Computed values

cubic Y2O3, Fe replacing Y, lattice site of multiplicity 8 and Wyckoff letter a, bonded to 6 O, bond lengths averaging 2.28 Å
functional: HSE06 hybrid DFT
nearest-neighbor Fe-O distance (charge state +2): 1.93 Å
distance of the Fe atom from the lattice site, charge +2: 0.00 Å
nearest-neighbor Fe-O distance (charge state +1): 1.92 Å
distance of the Fe atom from the lattice site, charge +1: 0.00 Å
nearest-neighbor Fe-O distance (charge state 0): 2.13 Å
distance of the Fe atom from the lattice site, charge 0: 0.00 Å

HfZrO4 (P-1), Fe replacing Hf, chemically ordered alloy
functional: DD-RSH-CAM
remark: this charge state isn't settled
nearest-neighbor Fe-O distance (charge state +4): 1.89 Å
distance of the Fe atom from the lattice site, charge +4: 0.44 Å
nearest-neighbor Fe-O distance (charge state +3): 1.88 Å
distance of the Fe atom from the lattice site, charge +3: 0.45 Å
nearest-neighbor Fe-O distance (charge state +2): 1.92 Å
distance of the Fe atom from the lattice site, charge +2: 0.41 Å

MgAl2O4 spinel, interstitial Fe
functional: DD-RSH-CAM
nearest-neighbor Fe-O distance (charge state +4): 1.91 Å
nearest-neighbor Fe-O distance (charge state +3): 1.93 Å
nearest-neighbor Fe-O distance (charge state +2): 1.91 Å
nearest-neighbor Fe-O distance (charge state +1): 1.97 Å
nearest-neighbor Fe-O distance (charge state -1): 2.09 Å
nearest-neighbor Fe-O distance (charge state -2): 2.12 Å

ferroelectric LiNbO3 (R3c), interstitial Fe
functional: HSE06 hybrid DFT
remark: the guest may have taken a host atom's site; this charge state isn't settled
nearest-neighbor Fe-O distance (charge state +4): 1.81 Å
nearest-neighbor Fe-O distance (charge state +3): 1.96 Å
nearest-neighbor Fe-O distance (charge state +2): 2.06 Å
nearest-neighbor Fe-O distance (charge state +1): 2.03 Å
nearest-neighbor Fe-O distance (charge state 0): 2.02 Å

wurtzite BeO (P63mc), interstitial Fe
functional: DD-RSH-CAM
remark: the guest may have taken a host atom's site
nearest-neighbor Fe-O distance (charge state +3): 1.79 Å
nearest-neighbor Fe-O distance (charge state +2): 1.87 Å
nearest-neighbor Fe-O distance (charge state +1): 1.91 Å
nearest-neighbor Fe-O distance (charge state 0): 1.94 Å

cubic Sc2O3, Fe replacing Sc, lattice site of multiplicity 8 and Wyckoff letter a, bonded to 6 O, bond lengths averaging 2.12 Å
functional: HSE06 hybrid DFT
nearest-neighbor Fe-O distance (charge state 0): 2.06 Å
distance of the Fe atom from the lattice site, charge 0: 0.00 Å
nearest-neighbor Fe-O distance (charge state -1): 2.15 Å
distance of the Fe atom from the lattice site, charge -1: 0.00 Å